Within PBE0-D3(BJ)//ωB97X-D3(BJ), the gas-phase dissociative ionization e⁻ + Ti(NHMe)(NMe2)3 → Ti(NHMe)(NMe2)2 + NMe2⁺ (rearranged) + 2 e⁻ (remark: not checked against measurements) is found to have a thermodynamic energy threshold E_thr at 0 K of 9.10 eV.
Within PBEsol on r2SCAN+rVV10 geometries, BaTiO3 in the perovskite structure with 1 La and 1 Ga substituting for Ba and Ti, respectively, per 8 f.u. (single SQS, zero stress, space group R3m, pseudocubic axes a ≤ b ≤ c) (remark: this method missed its lab check) is found to have a high-frequency dielectric constant along a of 5.99, an ε∞ (E ∥ b) of 5.99 and an ε∞ along c of 5.99.
The reaction SrBr* + F* + HBr(g) → SrBr2* + HF(g) at a top Sr atom (originally bonded to 7 F) on SrF2(111) facet (1.29 nm² surface cell) was studied in HSE06-D3(BJ)//r2SCAN+rVV10 (remark: not checked against measurements; a state may be metastable), where its reaction energy of ligand uptake equals -0.36 eV.
the reaction Co(Me-amd)2(g) + 2 HCHO(g) → Co(s) + 2 C2H2(g) + 4 HCN(g) + 2 CO(g) + 7 H2(g) (Me-amd: N,N'-dimethylacetamidinate) was studied in ωB97M-V with measured sublimation enthalpies (remark: this method missed its lab check), where its reaction enthalpy at 298 K equals 9.35 eV.
Within r2SCAN meta-GGA, an O atom (of a hydroxyl; neighbours Ga at 1.99 Å (which has 5 O), Ga at 2.01 Å (5 O); H at 0.966 Å; 0.97 Å from the defect) at interstitial H (charge -1; as a hydroxyl; nearest metals Ga at 2.5 Å, Ga at 2.5 Å, Ga at 2.6 Å, Ga at 3.0 Å and Ga at 3.1 Å) in amorphous Ga-Zn oxide (Ga:Zn = 2:1) (remark: such values missed their lab check; a learned potential made the glass; metals trap two of the electrons; includes a lasting rearrangement of the glass) is found to have a ¹⁷O quadrupole coupling constant (C_Q) of -7.09 MHz and a quadrupolar asymmetry of 0.38.
Lu on Hf's site next to Zr on Hf's site in monoclinic HfO2 (space group P21/c) (charge -1, atom: Zr with 7 O at 2.00 to 2.28 Å, part of the defect) was studied in r2SCAN meta-GGA, where its ground-state Bader charge of Zr equals 2.65 e.
Within rev-vdW-DF2, the reaction SiH4* + Cl* → SiH3* + HCl* on Ni-terminated δ-Ni2Si(100) (axes b < a < c) precovered with 5.7 Cl per nm² (surface cell area 1.05 nm²) (remark: the barrier may be too high, as the path starts above the reactants' lowest state) is found to have a Si-H bond length in the transition state (breaking bond) of 2.05 angstrom, a H-Cl bond length in the transition state (forming bond) of 1.56 angstrom, a ν_imag of the transition state (magnitude, slab frozen) of 370 cm⁻¹, a net charge on the adsorbate at the saddle point (Bader partitioning) of 0.01 e and a ΔZPE‡ (forward) of -0.11 eV.
Within HSE06 hybrid DFT, Ag_i in bromellite (BeO) (atoms exchanged with reservoirs of the pure elements) (remark: a lower state may be missing; not checked against measurements) is found to have a ΔHf (EF = E_VBM + Eg/2) of 10.93 eV, a preferred defect charge q with the electron chemical potential at mid-gap of 1 e, a formation energy in the +3 charge state with the Fermi level at the valence band maximum of 4.56 eV, a formation energy in the +2 charge state with the Fermi level at the valence band maximum of 4.65 eV and a formation energy in the +1 charge state with the Fermi level at the valence band maximum of 6.14 eV.
The etch step (*O)SiF3 + HF(g) + NH3(g) → *OH + NH3(g) + SiF4(g) (HF breaking the last Si-O back bond, with NH3 as the proton's relay; once the site has reacted with 2 HF) on amorphous SiO2 with a surface F coverage of 4.1 nm⁻² (surface Si with pre-reaction bonds to F of 1.56, 1.57 and 1.57 Å and to O of 1.60 Å, of which the 1.60 Å one breaks, lateral cell area 1.45 nm²) was studied in r2SCAN+rVV10 (remark: one patch of a glass that a learned potential made; one site of one small amorphous model; the surface is metastable, as it has a lower form), where its change in zero-point energy from isolated reactants to isolated products equals 0.06 eV.
Within r2SCAN meta-GGA, O interstitial in amorphous In2O3 (site hosting a peroxo group at defect charge 0, one O bound to two In (2.16, 2.22 Å) and the other to three In (2.11, 2.33, 2.53 Å)) (remark: a learned potential made the glass; not checked against measurements, and a related check on crystals missed; one site in one model) is found to have a (0/2-) defect level above the top of the valence band of 0.48 eV.
a free-standing (111) film of 6 cation layers cut from monoclinic (P21/c) Hf0.5Zr0.5O2 (Hf and Zr in alternate planes, bare, doped with 2 N for O and 1 O vacancy per 49 Å² cell, dopants in the second cation layer) was studied in r2SCAN on r2SCAN+rVV10 geometries (remark: the same calculation in r2SCAN+rVV10 missed its lab check; includes a lasting rearrangement of the host), where its E_seg relative to the film center (negative favors segregation) equals -0.381 eV per N.
A vacancy of Al next to a vacancy of N in wurtzite AlN (space group P63mc) (net spin 0 μB at charge 0 and 1 μB at charge -1) was studied in r2SCAN meta-GGA (remark: a lower electronic state was found; such energies were too low in their lab check), where its vertical luminescence energy for conduction-band electron capture, initial defect charge 0 equals 1.81 eV, its vertical electron photoionization energy of the defect in charge state -1 equals 4.15 eV, its Eem^vert (h⁺ capture, initial q = -1) equals 0.75 eV and its E_opt (vertical), hole photoionization to the valence band from charge 0 equals 3.10 eV.
Within HSE06 hybrid DFT, an O vacancy with 2 N in place of 2 O beside it near the interface of amorphous HfO2 on amorphous InGa3Zn2O8 (at a depth of 0.2 Å in amorphous HfO2 from interface 1) (remark: one site in one model) is found to have a net spin magnetic moment in charge state +6 of 0.00 Bohr magnetons.
Sr_Ga in beta-Ga2O3 (at the Ga site with 6 O neighbors (average distance 2.00 Å), spin moment 2 μB in the +1 charge state and 1 μB in the 0 charge state, with the 0 charge state in a metastable structure) was studied in DD-r2SCAN (remark: the same atoms are lower as another defect), where its (+/0) defect level above the top of the valence band equals 1.34 eV and its (+/0) defect level below the bottom of the conduction band equals 4.20 eV.
The P_In–P_In complex in zinc-blende InP (charge 0, C1 symmetry, local vibrational mode: the 2nd highest of 15 found about its light atoms) was studied in r2SCAN meta-GGA (remark: further local modes may be missing), where its vibrational frequency in the harmonic approximation equals 399 cm⁻¹ and its ω_harm (64-site cell, 1 k-point) equals 400 cm⁻¹.
Within TASK, an O vacancy near the o-HfO2(100)/a-SiO2 interface (at a depth of 0.6 Å in amorphous SiO2 from interface 1, with 1 Hf and 1 Si nearest neighbors) (remark: one site in one model; the same calculation in HSE06 missed its lab check) is found to have a trap energy above the o-HfO2 valence band maximum, +2/0 transition of 3.13 eV.
antipolar orthorhombic (Pbca) HfO2 with Mg on 6.25% of the cation sites and compensating vacancies on 3.12% of the O sites (clamped to the polar phase's (111) plane at +2% biaxial strain, in its own lowest orientation, one quasi-random Hf30Mg2O62 cell) was studied in DFT-LDA (remark: not checked against measurements), where its shortest cell edge in the pseudocubic setting equals 5.023 angstrom, its length of the middle pseudocubic axis equals 5.038 angstrom and its largest pseudocubic lattice parameter equals 5.202 angstrom.
Argon diffusing interstitially in TaN (space group P-62m, hexagonal) (argon substitutes for and ejects a lattice nitrogen atom during migration, within the (001) plane, where diffusion is slowest) was studied in RPBE + harmonic transition-state theory on rescaled r2SCAN geometries and vibrations (remark: not checked against measurements; the small cell strains the interstitial, raising its energy; the small cell strains the saddle, raising its energy; one saddle of the network is mostly a move of host atoms, with an assumed prefactor; a lower path may have been missed; most of the impurity would be trapped at vacancies, so a measured diffusivity would be lower), where its log₁₀ D (D in m²/s) at 100 °C equals -49.6, its log₁₀ D (D in m²/s) at 400 °C equals -29.9, its log₁₀ D (D in m²/s) at 800 °C equals -20.7, its activation energy for diffusion from the Arrhenius slope at 400 °C equals 3.28 eV and its log₁₀ of the diffusivity prefactor in m²/s at 400 °C equals -5.4.
Co_Al in sapphire (Al2O3) (charge -2, spin 1, about C3 symmetry, nucleus: Al with 6 O at 1.78 to 2.00 Å, 3.56 Å from the atom with the most spin, mean of 3 alike) was studied in HSE06 hybrid DFT (remark: the isotropic part lacks core polarization), where its smallest-magnitude principal component of A(²⁷Al) equals 0.17 MHz, its intermediate-magnitude principal value of the ²⁷Al hyperfine tensor equals 0.49 MHz and its aluminum-27 A-tensor principal value with the largest magnitude equals 1.60 MHz.
The band of the bend of SiH bonded to Ge and two Si (2 modes per cell) beside the reacting site before the step Si2H6(g) → Si2H5* + H* (at two bonded surface atoms (bare Ge and bare Ge)) on otherwise H-passivated (110) surface of Si (cell area 1.3 nm²) was studied in r2SCAN+rVV10, where its intensity-weighted ⟨ν̃_harm⟩ equals 620 cm⁻¹ and its harmonic frequency with H replaced by D equals 459 cm⁻¹.
Within HSE06 hybrid DFT, Ru_Ti in rutile (TiO2) (total spin moment of 2 μB in the 0 charge state and 1 μB in the -1 charge state) (remark: depends on the cell's size; the host also self-traps holes; such values missed their lab check) is found to have an emission bandwidth at 0 K for hole capture by a center of charge -1 of 0.50 eV.
Within rev-vdW-DF2, a single W adatom on monolayer h-BN under 3% of biaxial tension (remark: the same calculation in r2SCAN+rVV10 missed its lab check on barriers; the saddle is unconfirmed; assumes that the spin changes freely along the path; functionals disagree on its spin) is found to have an Ed (hopping, easiest direction) of 0.108 eV.
Within LAK on r2SCAN geometries, an O atom (bonded to 1 In and 3 Zn; 3.43 Å from the defect) (the higher in coupling of 2 such) at an O vacancy holding one H (charge -1; as H on metal; the missing O was bonded to 1 In and 2 Zn; nearest metals Zn at 1.7 Å, In at 1.9 Å, Zn at 2.0 Å, Zn at 3.1 Å and Zn at 3.4 Å) in In-Zn-O in the amorphous phase (In:Zn at. ratio 1:1) (remark: such values missed their lab check; a learned potential made the glass; it may ionize in a larger cell; metals trap two of the electrons, and in HSE06 such forms are almost never as stable as charge +1) is found to have a ¹⁷O quadrupole coupling constant (C_Q) of 1.75 MHz.
S_O in wurtzite ZnO (space group P63mc, hexagonal) (charge state 0, C_3v symmetry) was studied in r2SCAN meta-GGA, where its average S–Zn bond length over 4 bonds to the defect S equals 2.242 angstrom and its net integrated spin magnetization equals 0 Bohr magnetons.